Simulation summary

B3LYP-D4/C-PCM run on first transition state in the aqueous cleavage of the Si-Si bond of Si(SiH3)2(OH)-SiH3 (a cluster model of silicon) by F⁻, 6 further explicit waters, etchant at 1 mol/L, associative path; at this point: Si-F forms finished: Si–Si_LG distance (LG: leaving group) = 2.393 angstrom, imag. freq. (abs. value) = 96 cm^-1, forming Si–F bond distance = 2.253 angstrom, angle θ between the incipient bond and the bond to the leaving group (LG) = 178 °
B3LYP-D4/C-PCM run on intermediate in the aqueous oxidation of the Si-Si bond of SiH2(OH)-SiH2F (a cluster model of silicon) by peracetic acid, 3 further explicit waters, etchant at 1 mol/L, multistep oxidation; at this point: with the bond whole finished: Si–Si_LG distance (LG: leaving group) = 2.354 angstrom
B3LYP-D4/C-PCM run on intermediate in the aqueous cleavage of the Si-Si bond of Si(SiH3)(OH)2-SiH3 (a cluster model of silicon) by water, 3 further explicit waters, in pure water, direct path with no adduct; at this point: with the bond broken and a new group on the center finished: Si–Si_LG distance (LG: leaving group) = 4.114 angstrom
B3LYP-D4/C-PCM run on second transition state in the aqueous oxidation of the Si-Si bond of Si(SiH3)2(OH)-SiH3 (a cluster model of silicon) by HO2⁻, 4 further explicit waters, etchant at 1 mol/L, multistep oxidation; at this point: Si-O forms, Si-Si breaks, O-O breaks and H transfer finished: Si–Si_LG distance (LG: leaving group) = 2.509 angstrom, imag. freq. (abs. value) = 425 cm^-1
B3LYP-D4/C-PCM run on first transition state in the aqueous cleavage of the Si-Si bond of SiHF-Si on an edge of a ten-atom cage cut from silicon and capped with H, as on a (100) face (a cluster model of silicon) by water, 3 further explicit waters, in pure water, associative path; at this point: Si-O forms and 2 H transfers finished: Si–Si_LG distance (LG: leaving group) = 2.356 angstrom, imag. freq. (abs. value) = 508 cm^-1, forming Si–O bond distance = 1.826 angstrom, angle θ between the incipient bond and the bond to the leaving group (LG) = 99 °
B3LYP-D4/C-PCM run on first transition state in the aqueous cleavage of the Si-Si bond of SiH2(OH)-Si(SiH3)2GeH3 (a cluster model of SiGe) by water, 3 further explicit waters, in pure water, direct path with no adduct; at this point: Si-O forms, Si-Si breaks and H transfer finished: Si–Si_LG distance (LG: leaving group) = 2.719 angstrom, imag. freq. (abs. value) = 110 cm^-1, forming Si–O bond distance = 1.770 angstrom, angle θ between the incipient bond and the bond to the leaving group (LG) = 170 °
B3LYP-D4/C-PCM run on first intermediate in the aqueous cleavage of the Si-Si bond of SiH2(OH)-SiH2SiH3 (a cluster model of silicon) by F⁻, 3 further explicit waters, etchant at 1 mol/L, associative path; at this point: adduct finished: Si–Si_LG distance (LG: leaving group) = 2.362 angstrom, interatomic distance between Si and F in the new bond = 1.794 angstrom, entering group–reaction centre–leaving group bond angle = 88 °
B3LYP-D4/C-PCM run on third transition state in the aqueous cleavage of the Si-Si bond of Si(OSiH3)(SiH3)2-SiH3 (a cluster model of silicon under its native oxide) by water, 3 further explicit waters, in pure water, associative path; at this point: 3 H transfers finished: Si–Si_LG distance (LG: leaving group) = 3.995 angstrom, imag. freq. (abs. value) = 887 cm^-1
ωB97X-D3(BJ) run on gas-phase reaction of NiCl2 with Si2H6 giving the oxidative-addition product Ni(SiH3)2Cl2 finished: cleaved Si-Si bond distance in the product = 2.90 angstrom, MBO(Si···Si) in the product, broken bond = 0.16, length of the new nickel–silicon bond in the reaction product = 2.22 angstrom, Ni–Si Mayer bond order in the product (new bond) = 0.73, charge on the nickel centre in the product by Hirshfeld partitioning = 0.07 e
B3LYP-D4/C-PCM run on third transition state in the aqueous cleavage of the Si-Si bond of SiH2(OH)-Si(GeH3)3 (a cluster model of SiGe) by HF2⁻, 3 further explicit waters, etchant at 1 mol/L, associative path; at this point: H transfer finished: Si–Si_LG distance (LG: leaving group) = 4.347 angstrom, imag. freq. (abs. value) = 815 cm^-1
B3LYP-D4/C-PCM run on first intermediate in the aqueous cleavage of the Si-Si bond of SiH(SiH3)2-SiH3 (a cluster model of silicon) by water (helped by NH3), 3 further explicit waters, etchant at 1 mol/L, associative path; at this point: adduct finished: Si–Si_LG distance (LG: leaving group) = 2.345 angstrom, interatomic distance between Si and O in the new bond = 1.883 angstrom, entering group–reaction centre–leaving group bond angle = 92 °
B3LYP-D4/C-PCM run on first transition state in the aqueous cleavage of the Si-Si bond of SiH(GeH3)(SiH3)-SiH3 (a cluster model of SiGe) by HF, 3 further explicit waters, etchant at 1 mol/L, associative path; at this point: Si-F forms and 2 H transfers finished: Si–Si_LG distance (LG: leaving group) = 2.340 angstrom, imag. freq. (abs. value) = 414 cm^-1, forming Si–F bond distance = 1.909 angstrom, angle θ between the incipient bond and the bond to the leaving group (LG) = 92 °
B3LYP-D4/C-PCM run on first transition state in the aqueous cleavage of the Si-Si bond of Si(OH)-Si at a corner of a ten-atom cage cut from silicon and capped with H, as on a (111) face (a cluster model of silicon) by HF2⁻, 3 further explicit waters, etchant at 1 mol/L, associative path; at this point: Si-F forms finished: Si–Si_LG distance (LG: leaving group) = 2.348 angstrom, imag. freq. (abs. value) = 111 cm^-1, forming Si–F bond distance = 2.159 angstrom, angle θ between the incipient bond and the bond to the leaving group (LG) = 85 °
B3LYP-D4/C-PCM run on intermediate in the aqueous cleavage of the Si-Si bond of SiH(SiH3)2-SiH3 (a cluster model of silicon) by HO2⁻ (keeping its O-O bond), 3 further explicit waters, etchant at 1 mol/L, associative path; at this point: adduct finished: Si–Si_LG distance (LG: leaving group) = 2.341 angstrom, interatomic distance between Si and O in the new bond = 1.994 angstrom, entering group–reaction centre–leaving group bond angle = 93 °
B3LYP-D4/C-PCM run on the second transition state in the aqueous oxidation of the Si-Si bond of SiH(SiH3)F-SiH3 (a cluster model of silicon) by H2O2, 3 further explicit waters, etchant at 1 mol/L, multistep oxidation; at this point: Si-O forms, Si-Si breaks, O-O breaks and H transfer finished: Si–Si_LG distance (LG: leaving group) = 2.452 angstrom, imag. freq. (abs. value) = 198 cm^-1
B3LYP-D4/C-PCM run on intermediate in the aqueous oxidation of the Si-Si bond of Si(OH)2F-SiH3 (a cluster model of silicon) by HO2⁻, 3 further explicit waters, etchant at 1 mol/L, multistep oxidation; at this point: adduct finished: Si–Si_LG distance (LG: leaving group) = 2.364 angstrom
B3LYP-D4/C-PCM run on second intermediate in the aqueous cleavage of the Si-Si bond of Si(OSiH3)3-SiH3 (a cluster model of silicon under its native oxide) by water, 3 further explicit waters, in pure water, associative path; at this point: adduct finished: Si–Si_LG distance (LG: leaving group) = 2.396 angstrom
ωB97X-D3(BJ) run on the transition state of the gas-phase oxidative addition Ir(acac)(cod) + Si2H6 → Ir(SiH3)2(acac)(cod), singlet path; acac: acetylacetonate, cod: 1,5-cyclooctadiene finished: breaking-bond distance r(Si–Si) = 2.37 angstrom, Mayer bond order of the breaking Si-Si bond = 0.88, Ir-Si distance (shorter forming bond) = 2.79 Å, Ir-Si Mayer bond order (shorter forming bond) = 0.29, Ir-Si distance (longer forming bond) = 3.07 Å, Ir-Si Mayer bond order (longer forming bond) = 0.12
ωB97X-D3(BJ) run on gas-phase reaction of Ru(CH2CHCHCH2)(CO)2 with Si2H6 giving the oxidative-addition product Ru(CH2CHCHCH2)(SiH3)2(CO)2 (remark: the bond is only partly broken in the product) finished: cleaved Si-Si bond distance in the product = 2.81 angstrom, MBO(Si···Si) in the product, broken bond = 0.28, Ru-Si distance (shorter new bond in the product) = 2.42 Å, Ru-Si Mayer bond order (shorter new bond in the product) = 0.70, Ru-Si distance (longer new bond in the product) = 2.43 Å, Ru-Si Mayer bond order (longer new bond in the product) = 0.69
B3LYP-D4/C-PCM run on the second transition state in the aqueous oxidation of the Si-Si bond of SiH2-SiH2 in the ring SiH2(SiH2)5 (a cluster model of amorphous silicon) by HO2⁻, 3 further explicit waters, etchant at 1 mol/L, multistep oxidation; at this point: Si-O forms, Si-Si breaks, O-O breaks and H transfer finished: Si–Si_LG distance (LG: leaving group) = 2.512 angstrom, imag. freq. (abs. value) = 390 cm^-1
B3LYP-D4/C-PCM run on first transition state in the aqueous cleavage of the Si-Si bond of Si(OH)3-SiH3 (a cluster model of silicon) by OH⁻, 4 further explicit waters, etchant at 1 mol/L, associative path; at this point: Si-O forms finished: Si–Si_LG distance (LG: leaving group) = 2.333 angstrom, imag. freq. (abs. value) = 146 cm^-1, forming Si–O bond distance = 2.406 angstrom, angle θ between the incipient bond and the bond to the leaving group (LG) = 77 °
B3LYP-D4/C-PCM run on second transition state in the aqueous oxidation of the Si-Si bond of Si(BH3⁻)(SiH3)(OH)-SiH3 (a cluster model of silicon with boron) by HO2⁻, 3 further explicit waters, etchant at 1 mol/L, multistep oxidation; at this point: Si-O forms, Si-Si breaks and O-O breaks (remark: continuum solvation is poor at so high a charge) finished: Si–Si_LG distance (LG: leaving group) = 2.424 angstrom, imag. freq. (abs. value) = 500 cm^-1, forming Si–O bond distance = 2.744 angstrom, angle θ between the incipient bond and the bond to the leaving group (LG) = 40 °
B3LYP-D4/C-PCM run on second transition state in the aqueous cleavage of the Si-Si bond of Si(OH)-Si across the dimer of a nine-atom cage cut from Si(100) and capped with H (a cluster model of silicon) by HF, 3 further explicit waters, etchant at 1 mol/L, associative path; at this point: Si-Si breaks finished: Si–Si_LG distance (LG: leaving group) = 3.344 angstrom, imag. freq. (abs. value) = 63 cm^-1
B3LYP-D4/C-PCM run on fourth transition state in the aqueous cleavage of the Si-Si bond of SiF3-Si(SiH3)3 (a cluster model of silicon) by OH⁻, 3 further explicit waters, etchant at 1 mol/L, associative path; at this point: H transfer finished: Si–Si_LG distance (LG: leaving group) = 4.566 angstrom, imag. freq. (abs. value) = 870 cm^-1
B3LYP-D4/C-PCM run on first transition state in the aqueous cleavage of the Si-Si bond of SiH2(OH)-SiH(SiH3)2 (a cluster model of silicon) by F⁻, 3 further explicit waters, etchant at 1 mol/L, associative path; at this point: Si-F forms finished: Si–Si_LG distance (LG: leaving group) = 2.348 angstrom, imag. freq. (abs. value) = 109 cm^-1, forming Si–F bond distance = 2.171 angstrom, angle θ between the incipient bond and the bond to the leaving group (LG) = 84 °
B3LYP-D4/C-PCM run on the second transition state in the aqueous oxidation of the Si-Si bond of SiH(SiH3)F-SiH3 (a cluster model of silicon) by peracetic acid, 3 further explicit waters, etchant at 1 mol/L, multistep oxidation; at this point: Si-O forms, Si-Si breaks, O-O breaks and 2 H transfers finished: Si–Si_LG distance (LG: leaving group) = 2.442 angstrom, imag. freq. (abs. value) = 495 cm^-1
B3LYP-D4/C-PCM run on third transition state in the aqueous cleavage of the Si-Si bond of Si(SiH3)(SnH3)(OH)-SiH3 (a cluster model of SiGeSn) by F⁻, 3 further explicit waters, etchant at 1 mol/L, associative path; at this point: H transfer finished: Si–Si_LG distance (LG: leaving group) = 4.029 angstrom, imag. freq. (abs. value) = 848 cm^-1
B3LYP-D4/C-PCM run on first transition state in the aqueous oxidation of the Si-Si bond of SiH(SiH3)F-SiH3 (a cluster model of silicon) by H2O2, 3 further explicit waters, etchant at 1 mol/L, multistep oxidation; at this point: Si-O forms and H transfer finished: Si–Si_LG distance (LG: leaving group) = 2.354 angstrom, imag. freq. (abs. value) = 308 cm^-1, forming Si–O bond distance = 1.989 angstrom, angle θ between the incipient bond and the bond to the leaving group (LG) = 90 °
B3LYP-D4/C-PCM run on the intermediate in the aqueous cleavage of the Si-Si bond of Si(OH)3-SiH3 (a cluster model of silicon) by H2F3⁻, 3 further explicit waters, etchant at 1 mol/L, associative path; at this point: adduct finished: Si–Si_LG distance (LG: leaving group) = 2.355 angstrom, interatomic distance between Si and F in the new bond = 1.773 angstrom, entering group–reaction centre–leaving group bond angle = 87 °
B3LYP-D4/C-PCM run on second transition state in the aqueous cleavage of the Si-Si bond of Si(OH)-Si under the dimer of a nine-atom cage cut from Si(100) and capped with H (a cluster model of silicon) by HF2⁻, 3 further explicit waters, etchant at 1 mol/L, associative path; at this point: Si-Si breaks finished: Si–Si_LG distance (LG: leaving group) = 3.436 angstrom, imag. freq. (abs. value) = 81 cm^-1
B3LYP-D4/C-PCM run on third transition state in the aqueous oxidation of the Si-Si bond of SiF3-SiH3 (a cluster model of silicon) by H2O2, 3 further explicit waters, etchant at 1 mol/L, multistep oxidation; at this point: Si-O forms, Si-Si breaks, O-O breaks and H transfer finished: Si–Si_LG distance (LG: leaving group) = 2.443 angstrom, imag. freq. (abs. value) = 394 cm^-1
ωB97X-D3(BJ) run on reaction RuCl4(g) + Si2H6(g) → Ru(SiH3)Cl3(g) + SiH3Cl(g) finished: silicon-silicon internuclear separation in the reacting bond of the second reactant = 2.33 angstrom, bond order (Mayer) of the second reactant's Si-Si bond involved in the reaction = 0.95, partial atomic charge (Hirshfeld) on the reacting silicon of the second reactant = 0.2 e